First-principles data

GGA-PBEsol gives Mo-for-Si substitution at the (113) twin interface in TiSi2 with the C54 structure (0.72 nm² of boundary area per solute atom, cell axes in order of increasing length a, b, c) (remark: not checked against measurements) a segregation energy from a substitutional site in bulk TiSi2 (negative if bound) (most stable site) of -1.86 eV.
r²SCAN gives the Ti→Ru substitution at the coincident-site-lattice interface of C54 TiSi2(001) and cubic 3C-SiC(111) (Si-terminated) (Ti site at 1.2 Å from the interface plane, coverage one atom per 0.59 nm², 3:7 matching of surface cells, rotation 10.7°, SiC strain 1.6% and 1%, lattice setting a ≤ b ≤ c) (remark: not checked against measurements; an idealized interface, with no sites tried inside the SiC) a segregation energy from a substitutional site in bulk TiSi2 (negative if bound) of -0.90 eV.
r²SCAN gives Co in place of Si at the coincidence-lattice heterointerface of C54 TiSi2(001) and Ti-terminated TiN(111) (Si site at 1.5 Å from the interface plane, coverage one atom per 1.38 nm², 7:19 matching of surface cells, rotation 4.2°, TiN strain -3.1% and -3.6%, lattice setting a ≤ b ≤ c) (remark: not checked against measurements; an idealized interface, with no sites tried inside the TiN; may depend strongly on the coverage; the host has moments that may be an artifact; the interface was relaxed in a higher electronic state; the solute relaxes over 1 Å off that site) a segregation energy from a substitutional site in bulk TiSi2 (negative if bound) of -1.74 eV.
r²SCAN predicts that B-for-Si substitutional defect at the coincidence heterointerface between C54 TiSi2(001) and N-terminated wurtzite AlN(000-1) (one solute per 0.79 nm² of interface, 4:9 surface-cell match, rotation angle 0.1°, AlN under 2.5% and 1.9% in-plane strain, a shortest, c longest) (remark: not checked against measurements; an idealized interface, with no sites tried inside the AlN; a lower, rearranged form isn't counted; the solute relaxes over 1 Å off that site) has a segregation energy from a substitutional site in bulk TiSi2 (negative if bound) (most stable site) of -1.33 eV.